Calculated properties

When SnPb2HgSeTe3 (No. 6) is calculated with PBEsol, the average bond length from Pb to its 2 closest atoms is 2.985 Å and the average bond length from Sn to its 2 closest atoms is 2.939 Å.